Calculations on TiTa4C5 (space group I4/m) with r²SCAN yield a volume of 10.9 Å³/atom.

With PBEsol, at the ground state's structure, we obtain for monoclinic Cs$_{2}$I$_{6}$NaY (space group P2$_{1}$/c, #14) an estimated depth of Ce³⁺'s 5d level below the conduction band of 0.99 eV.

With r²SCAN, we obtain for cubic Cu$_{3}$SbTe$_{4}$ (space group P$\bar{4}$3m, #215) a volume of 27.8 Å³/atom.

With r²SCAN+U, we obtain for orthorhombic MnO$_{7}$V$_{3}$ (space group Pnma, #62) a net magnetic moment of 0.73 μB/atom.

Calculations on triclinic Au$_{12}$C$_{21}$Si$_{2}$Ti$_{28}$ (space group P$\bar{1}$, #2) with r²SCAN yield a formation energy of -0.81 eV/atom.

With r²SCAN, we obtain for the (01$\bar{1}$5) rhombohedral GaN$_{4}$Zr$_{4}$ surface (space group R3m, #160) a surface energy of 1.76 J/m2.

Calculations on tetragonal GeKPt$_{2}$ (space group I4/mcm, #140) (face: (0 0 1)) with r²SCAN, with faces that a learned potential relaxed and DFT didn't yield a formation energy of a 5 nm particle, from slabs that a learned potential relaxed and DFT didn't of -0.121 eV per atom.

Calculations on orthorhombic AsGeSe (space group Pnna, #52) with HSE06 yield a calculated band gap of 2.27 eV.

With r²SCAN+rVV10, we obtain for triclinic CH$_{3}$NH$_{3}$TlGe$_{2}$Cl$_{6}$ (space group P1, #1) a volume of 18.7 Å³/atom.

With r²SCAN, we obtain for tetragonal Cu$_{2}$KO$_{2}$ (space group I4$_{1}$/amd, #141) a volume of 16.4 Å³/atom.

Calculations on the (1 0 1) tetragonal AlLi$_{2}$Pd surface (space group P4$_{2}$/mmc, #131) with r²SCAN yield a surface energy of 1.02 J/m2.

Calculations on cubic Be$_{2}$CuPt (space group Fm$\bar{3}$m, #225) (temperature: 1600) with PET-MAD, by classical dynamics at 300 K yield a linear thermal expansion at 300 K in dynamics under a universal potential of 16.2 10⁻⁶/K.

With r²SCAN, we obtain for the (110) surface of ZnO (space group F-43m) an ionization energy of 6.08 eV. In experiments on ZnO (P63mc), the ionisation energy is 7.4 eV.

Calculations on trigonal Cu$_{5}$O$_{3}$ (space group P$\bar{3}$m1, #164) with r²SCAN yield a net magnetic moment of 0.12 μB/atom.

With r²SCAN+rVV10, we obtain for tetragonal Cs$_{2}$I$_{4}$Mg (space group I4/mmm, #139) a bulk modulus of 16 GPa.

Calculations on the (01-1) surface of Ag15Cd8ZnAlGe7Se32 (space group P1) with r²SCAN yield a surface energy of 0.31 J/m2.

With r²SCAN, we obtain for hexagonal GeN$_{3}$Sc$_{4}$ (space group P6$_{3}$/mmc, #194) a formation energy of -1.83 eV/atom.

Calculations on triclinic O$_{4}$V$_{3}$ (space group P1, #1) with r²SCAN+U yield a net magnetic moment of 0.00 μB/atom.

Calculations on triclinic HN$_{31}$Si$_{16}$Zn$_{16}$ (space group P1, #1) with r²SCANh yield a density of 4.88 g/cm³.

With vdW-DF-cx, we obtain for tetragonal CdCu$_{2}$Ga$_{6}$Ti$_{3}$ (space group P4/mmm, #123) a volume of 14.9 Å³/atom.

Calculations on the (10-1) surface of La3SnSb4S12 (space group P1) with r²SCAN+rVV10 (remark: may be polar) yield a surface energy of 0.44 J/m2.

Calculations on monoclinic GeO$_{4}$Ti (space group P2/c, #13) with HSE06 yield a calculated band gap of 3.94 eV.

Calculations on trigonal BeP$_{4}$Sr$_{2}$Zn$_{3}$ (space group P$\bar{3}$m1, #164) with r²SCAN yield a volume of 19.7 Å³/atom.

With r²SCAN+rVV10, we obtain for the (310) surface of Na2HgCl4 (space group Fd-3m) (remark: about 0.6 eV less on a face of like energy) a semilocal ionisation energy of 7.58 eV and a semilocal electron affinity of 4.56 eV.